formula	space group	system	method	remark	result
2H-WS2	-	isolated sheet, 4 monolayers	rev-vdW-DF2	-	cleavage energy 0.38 J/m²
ScTa2NbRe2	Cm, monoclinic	-	GGA-PBE	-	theoretical band gap 0.00 eV
ordered Sn0.5Ge0.5Se0.5Te0.5(010)	Cm, monoclinic	10.4 Å thin film	GGA-PBE	doubtful: it includes the strain energy of another functional's geometry	surface energy 0.22 J/m²
NbMo3N4	P-6m2, hexagonal	point defect Zr(Nb), sublattice concentration 1/4	GGA-PBEsol	-	lattice constant a 2.866 Å; lattice constant c 11.36 Å; mean distance from the doped site to its 6 nearest neighbours 2.237 Å; change in volume per atom 0.786 %
SnGeSi2O8	Pmmm	-	DFT-LDA	doubtful: it includes the strain energy of another functional's geometry	energy of mixing from GeSiO4 and SnSiO4 in the Pmmm structure 12.44 meV/atom
GeSi7	R3m	-	rev-vdW-DF2	-	theoretical widest gap near the Fermi level 0.659 eV; theoretical gap between filled and empty levels 0.659 eV
ordered WS0.25Se1.75	Cm, monoclinic	isolated sheet, 1 monolayer	DFT-LDA	doubtful	ionization potential 5.52 eV
ordered GeS0.5Te0.5	Cm, monoclinic	-	HSE03	-	theoretical widest gap near the Fermi level 0.644 eV; theoretical gap between filled and empty levels 0.644 eV